[r²SCAN] Ag1 Bi1 Sn1 (No. 107): volume = 25.5 Å^3/atom
[r²SCAN] Hg1 Te3 Zn2 (010) (No. 9), t_film = 19.8 Å: EA = 3.99 eV
[r²SCAN] ilmenite-type CaSnO3, Bi-on-Ca substitution (Bi_Ca), 1 out of 8: ΔE_sub = 6.87 eV
[r²SCAN] Cu2 Ga2 Sc1 Y1 (11-20) (No. 164), t_film = 6.4 Å: DOS within ~0.2 eV of EF = 0.811 states/eV per atom
[GGA-PBEsol] Pb4 S1 Se1 Te2 (No. 8): volume = 30.0 Å^3/atom
[DFT-LDA] In1 Rh8 (110) (No. 139), t_film = 11.5 Å: surface energy = 3.09 J m⁻²
[r²SCAN+SOC] Co2AuCuSn4 (P-3m1): DOS within ~0.2 eV of EF = 0.570 states/eV per atom
[GGA-PBEsol] Cr4 Cu1 In1 S8 (No. 216), Cl-on-S substitution (Cl_S) (next to 3 Cr and 1 In), 1 out of 16: ΔE_sub = 0.38 eV
[r²SCAN-L] Al4 Se2 Si1 Sn1 (No. 82): hole effective mass mh* harmonically averaged over directions = 0.523 m_0, enthalpy of mixing ΔH_mix from the I-42d end members Al2SiSe and Al2SnSe = 12.81 meV/atom
[PET-OMAD-S (machine-learned potential)] TaPt3S4Se4 (P3m1), I substituting for S (site 4 of 4), 1 in 12 (remark: doubtful: it includes the strain energy of another functional's geometry): ΔE_sub = 0.47 eV
[HSE12s] Sc4AlN3 (P63/mmc): DOS within ~0.4 eV of EF = 0.184 states/eV per atom, G_VRH = 118.9 GPa, VRH-averaged elastic modulus E = 283.3 GPa, C11 = 328.8 GPa, C12 = 86.48 GPa, C13 = 59.02 GPa
[r²SCAN+D3(BJ)] Rb2Zn3S4 (Ibam), Sb substituting for S, 1 in 16: net spin magnetisation per cell = 1 μB, largest atomic spin magnetic moment = 0.314 μB
[GGA-PBEsol] Ti3Rh2Pd (P4/mmm), (110) surface, 4.1 Å film: work function φ = 4.18 eV
[mBEEF] PuTe (Fm-3m): total magnetic moment per atom = 3.00 μB/atom
[MACE-MPA-0 (machine-learned potential)] Al3 Zr5 (101) (No. 140), t_film = 4.8 Å: surface energy = 1.58 J m⁻²
[GGA-PBEsol] Mg3Cd3Zn2O8 (Amm2), neutral Zn-on-Mg antisite (site 3 of 3), 32-atom cell, from the pure elements: defect formation enthalpy ΔHf = 2.74 eV
[PBEsol+DMFT] Ba1 Ge2 Pb1 Rh1 (No. 42): largest lasting magnetic moment of any d shell in the paramagnetic regime = 0.040 μB, largest instantaneous d-shell moment m_inst = 1.137 μB, mass enhancement factor = 1.037
[r²SCAN+rVV10] LaCuO3 (Ama2) (remark: doubtful): me* = 2.59 m_0
[r²SCAN] As4 Zr7 (No. 2), neutral As self-interstitial (As_i), supercell size: 44 atoms: largest host-atom relaxation distance = 0.417 Å
[MEAM (force field)] Al2 Ni1 (100) (No. 71), t_film = 7.8 Å: surface energy = 1.58 J m⁻²
[HSE06+D3(BJ)] Bi3 Te4 (No. 166), two-dimensional (2D) nanosheet, 1-layer: theoretical band gap = 0.00 eV
[MACE-MPA-0 (machine-learned potential)] Pt2 Sn1 Y2 (No. 127): C44 = 48.21 GPa, Hill-averaged Poisson ratio = 0.332, polycrystalline P-wave velocity = 3.785 km s⁻¹, vt (polycrystal) = 1.900 km s⁻¹, elastic Debye temperature θD = 225.0 K
[GGA-PBEsol] B2 N1 P1 (No. 160), neutral vacancy on the B sublattice (V_B) (site 1 of 4), 32-atom cell, chemical potentials of the pure elements: defect formation enthalpy ΔHf = 2.59 eV
[PET-OMat-S (machine-learned potential)] N1 Ta1 V1 (No. 156): volume = 12.2 Å^3/atom
[GGA-PBEsol] In4 Mg1 Pt1 (100) (No. 140), t_film = 10.3 Å: ⟨dNN⟩ = 2.768 Å, slab thickness between the outermost nuclei = 8.990 Å, minimum distance between any two atoms = 2.751 Å
[r²SCAN] Cu6 Pt1 Zn1 (No. 123), neutral Pt-on-Cu antisite (Pt_Cu) (site 1 of 2), supercell size: 32 atoms: average nearest-neighbor outward relaxation at the defect site = 0.037 Å, largest host-atom relaxation distance = 0.065 Å
[HSE] Cd3 S1 Se2 Te3 Zn3 (No. 8): enthalpy of mixing ΔH_mix from the Cm end members Cd3Zn3S4Se2 and Cd3Zn3Te4Se2 = 20.14 meV/atom
[GGA-PBEsol] Ru1 Sc6 Te2 (No. 189): formation energy per atom = -0.76 eV atom⁻¹
[HSE] As3 Ge2 Mg2 P1 (No. 5): formation energy per atom = -0.36 eV atom⁻¹
[HSE] Mg3AuZn8 (R3m): formation energy per atom = -0.13 eV atom⁻¹
[PET-OMat-S (machine-learned potential)] Cr1 V1 (110) (No. 74), t_film = 7.0 Å: surface energy = 3.11 J m⁻²
[r²SCAN] Sc3 Si1 Sn4 (No. 174): DOS within ~0.4 eV of EF = 0.564 states/eV per atom